Task: estimate the rev-vdW-DF2 result for a sheet of B2NAs [C2] (1 layer).
Answer: E_vac − E_CBM 4.17 eV

Q: What does rVV10 give for a 2D slab of InGaSe3 [P21/m] (3 layers) (remark: doubtful)?
A: The E_vac − E_CBM is 4.56 eV.

Task: estimate the vdW-DF-cx result for the (100) surface of YInO3 [Pnma] (11.6 Å film).
Answer: E_vac − E_CBM 3.99 eV

Q: What does HSE06 give for a (110)-oriented surface of Ag3PTe4 [Pmn21] (11.3 Å film)?
A: The E_vac − E_CBM is 4.00 eV.

Task: estimate the r²SCAN+D3(BJ)-ATM result for a 2D slab of H3OBr (remark: doubtful).
Answer: E_vac − E_CBM 2.07 eV

Q: What does r²SCAN+rVV10 give for a (100)-oriented surface of Mg3MnO4 [I4/mmm] (8.5 Å film) (remark: not the ground state)?
A: The E_vac − E_CBM is 1.87 eV.

Q: What does BLYP give for a (10-11)-oriented surface of In2Te3 [R-3c] (9.2 Å film)?
A: The E_vac − E_CBM is 4.65 eV.

Task: estimate the r2SCAN result for a (110) film of Na2LiCoH6 (about 7 Å thick).
Answer: E_vac − E_CBM 2.53 eV

Q: What does r2SCAN give for a (100)-oriented surface of Cs2NiH4 [I4/mmm] (12.2 Å film)?
A: The E_vac − E_CBM is 1.53 eV.

Task: estimate the HSE06 result for a (010)-oriented surface of Na2ZrSe3 [C2/m] (6.0 Å film).
Answer: E_vac − E_CBM 4.39 eV

Q: What does r2SCAN give for a (100)-oriented surface of GaAl4N5 [I-4] (3.5 Å film)?
A: The E_vac − E_CBM is 4.79 eV.

Task: estimate the HISS+SOC result for a sheet of In8Te3Se3S2 (remark: doubtful).
Answer: E_vac − E_CBM 4.03 eV

Task: estimate the AM05 result for a (11-20)-oriented surface of LiLuSTe [P3m1] (6.1 Å film).
Answer: E_vac − E_CBM 2.99 eV

Q: What does rev-vdW-DF2 give for a 2D slab of Ga2SeS [R3m] (2 layers) (remark: doubtful)?
A: The E_vac − E_CBM is 4.05 eV.

Q: What does PBEsol give for the (110) surface of TiSnS3Se [Imm2] (15.1 Å film)?
A: The E_vac − E_CBM is 5.52 eV.

Task: estimate the MS0 result for a (11-20)-oriented surface of MgBeZnTe3 [P3m1] (4.2 Å film).
Answer: E_vac − E_CBM 3.40 eV

Q: What does PBEsol give for a (110)-oriented surface of Fr2NaAsBr6 [Fm-3m] (15.6 Å film)?
A: The E_vac − E_CBM is 3.59 eV.

Q: What does r2SCAN give for a (001)-cut slab of RhAsTe (about 12 Å thick, with Sb for the outermost As)?
A: The E_vac − E_CBM is 4.61 eV.

Task: estimate the HSE06 result for a (100)-oriented surface of perovskite CaHfS3 (13.9 Å film).
Answer: E_vac − E_CBM 4.01 eV

Task: estimate the PBEsol result for a neutral Se-site vacancy (site 6 of 6) in a sheet of ScBiSb2Se6 (20-atom cell) (remark: doubtful).
Answer: E_vac − E_CBM 4.40 eV

Task: estimate the PBEsol result for a (100)-oriented surface of Na2BaSiSe4 [I-42m] (11.1 Å film).
Answer: E_vac − E_CBM 3.46 eV

Task: estimate the AM05 result for the (100) surface of Sr4Sb2O [I4mm] (9.9 Å film).
Answer: E_vac − E_CBM 1.29 eV

Q: What does HSE06 give for a (110)-oriented surface of La2YCu3O6 [C2/m] (7.2 Å film)?
A: The E_vac − E_CBM is 1.35 eV.

Task: estimate the r²SCAN+SOC result for the (010) surface of InNbO4 [P2/c] (17.4 Å film).
Answer: E_vac − E_CBM 3.53 eV